LDA gives a 2D slab of CuPbO2 a density of electronic states g(E) within roughly 0.2 eV on either side of the Fermi level of 0.219 states/eV per atom. PBE gives RbBiO3 (Pm-3m) (remark: doubtful) a density of electronic states g(E) within roughly 0.2 eV on either side of the Fermi level of 0.415 states/eV per atom. LAK gives AgCu3Au2Sn2 (Amm2) a density of electronic states g(E) within roughly 0.2 eV on either side of the Fermi level of 0.243 states/eV per atom. PBEsol predicts that perovskite-type Sc3InB (pressure: 6 GPa) has a density of electronic states g(E) within roughly 0.2 eV on either side of the Fermi level of 1.104 states/eV per atom. rev-vdW-DF2 predicts that InB3N4 (P-6m2) has a density of electronic states g(E) within roughly 0.2 eV on either side of the Fermi level of 0.081 states/eV per atom. rVV10 predicts that SbNbS4 (P-6m2) has a density of electronic states g(E) within roughly 0.2 eV on either side of the Fermi level of 0.725 states/eV per atom, a G_Hill of 15.63 GPa, a polycrystalline Young's modulus (Hill) of 41.91 GPa, a c11 of 128.4 GPa, a c12 of 45.98 GPa and a c13 of 16.04 GPa. revPBE gives WMoS6 (P4/mmm) a density of electronic states g(E) within roughly 0.2 eV on either side of the Fermi level of 0.678 states/eV per atom. PBE gives rhombohedral Ni3Se2 (R32) (-1.5% biaxial strain in the (0001) plane, other dimensions held) a density of electronic states g(E) within roughly 0.2 eV on either side of the Fermi level of 0.424 states/eV per atom, a strain energy of 6.621 meV per atom and an average in-plane stress (tensile positive) of -4.566 GPa. PBE gives L12 PdCu3 (Pm-3m) a density of electronic states g(E) within roughly 0.2 eV on either side of the Fermi level of 0.370 states/eV per atom. TPSS predicts that TaMoSe2Te2 (P3m1) (biaxial ε_∥ = +2.4%, (0001) plane) has a density of electronic states g(E) within roughly 0.2 eV on either side of the Fermi level of 0.520 states/eV per atom. PBEsol gives LiPbAlAs2 (Pmmm) a density of electronic states g(E) within roughly 0.2 eV on either side of the Fermi level of 0.478 states/eV per atom. r2SCAN gives IrPt2NiSi4 (Pm) a density of electronic states g(E) within roughly 0.2 eV on either side of the Fermi level of 0.229 states/eV per atom. r2SCAN predicts that TiVMoC2 (R3m) has a density of electronic states g(E) within roughly 0.2 eV on either side of the Fermi level of 0.385 states/eV per atom. PBEsol gives Ti3Hf2C2N3 (Cm) (biaxial ε_∥ = -4.5%, (010) plane) a density of electronic states g(E) within roughly 0.2 eV on either side of the Fermi level of 0.300 states/eV per atom, a strain energy of 85.45 meV per atom and an average in-plane stress (tensile positive) of -30.71 GPa. LAK gives AlSnTe2 (P4/mmm) (on the lattice of InSnTe2) a density of electronic states g(E) within roughly 0.2 eV on either side of the Fermi level of 0.411 states/eV per atom and an average Fermi velocity of 5.914 10⁵ m/s. PBE predicts that Ga2Al2N3As (P3m1) (on the lattice of Ga2Al2N3P) has a density of electronic states g(E) within roughly 0.2 eV on either side of the Fermi level of 0.151 states/eV per atom. PBE predicts that ZrPtGe2 (Pmn21) (+4.5% shear strain between [010] and [100]) has a density of electronic states g(E) within roughly 0.2 eV on either side of the Fermi level of 0.407 states/eV per atom, a strain energy of 6.641 meV per atom and a shearing stress (τ) of 2.610 GPa. rev-vdW-DF2 predicts that FeBN2 (P-3m1) (at 2 GPa) has a density of electronic states g(E) within roughly 0.2 eV on either side of the Fermi level of 0.448 states/eV per atom. PBEsol+D3(BJ) gives δ′-LiAl3 (Pm-3m) a density of electronic states g(E) within roughly 0.2 eV on either side of the Fermi level of 0.320 states/eV per atom and an average Fermi velocity of 11.57 10⁵ m/s. PBE gives Mn3CoNi4 (Cmmm) (remark: doubtful) a density of electronic states g(E) within roughly 0.2 eV on either side of the Fermi level of 0.866 states/eV per atom and a spin polarization near E_F of -33.75 %. LDA gives Mn3Co3Pt2 (P4mm) (+1.2% [110] uniaxial strain) (remark: not the ground state) a density of electronic states g(E) within roughly 0.2 eV on either side of the Fermi level of 1.165 states/eV per atom, a spin polarization near E_F of -32.12 % and a max. atomic spin moment m_s of 3.488 μ_B. LDA predicts that PtAl4 (Ccce) has a density of electronic states g(E) within roughly 0.2 eV on either side of the Fermi level of 0.384 states/eV per atom. PBE gives TaVP2 (Imm2) (remark: doubtful) a density of electronic states g(E) within roughly 0.2 eV on either side of the Fermi level of 0.228 states/eV per atom. PBE predicts that In2Ga3NAs4 (R3m) has a density of electronic states g(E) within roughly 0.2 eV on either side of the Fermi level of 0.107 states/eV per atom.